Simulation summary

anti-CdI2-type Ti2O in P-3m1 | r2SCAN | length of lattice vector a: 2.952 Å | c lattice constant: 4.812 Å [measured: a = 2.96 Å (anti-CdI2 type, 298 K)]
orthorhombic Ag4Ca3Sr in Pmm2, lead-for-silver substitution (PbAg) (next to 2 Ag, 6 Ca and 1 Sr), 1 out of 16 | r2SCAN | length of lattice vector a: 4.162 Å | b-axis length: 4.686 Å | c lattice constant: 11.62 Å | ⟨d_NN⟩ (dopant site, 9-fold coordination): 3.214 Å | relative variation of the volume per atom: 1.153 %